Formula & Symmetry & Functional & Result \\
\hline
ScTiGe & P4/nmm & r²SCAN & stiffness matrix element C$_{11}$ 156 GPa; stiffness matrix element C$_{12}$ 95.3 GPa; stiffness matrix element C$_{13}$ 53.0 GPa; stiffness matrix element C$_{33}$ 222 GPa; stiffness matrix element C$_{44}$ 69.2 GPa; stiffness matrix element C$_{66}$ 98.6 GPa \\
cubic EuGeF$_6$ & No. 225 & r²SCAN & stiffness matrix element C$_{11}$ 151 GPa; stiffness matrix element C$_{12}$ 10.5 GPa; stiffness matrix element C$_{44}$ 6.4 GPa \\
Nb3IrN & Cmcm & r²SCAN & number of electrons in occupied 4d states per Nb atom 3.9; Nb 4d-band center vs. E$_F$ (occupied states) -3.00 eV; number of electrons in occupied 5d states per Ir atom 7.8; Ir 5d-band center vs. E$_F$ (occupied states) -3.66 eV; number of electrons in occupied 2p states per N atom 4.0; N 2p-band center vs. E$_F$ (occupied states) -6.30 eV \\
MnFeCoSi & F-43m & r²SCAN & Fe–Si nearest-neighbor distance 2.41 Å; Mn–Co nearest-neighbor distance 2.41 Å; Mn–Fe nearest-neighbor distance 2.41 Å \\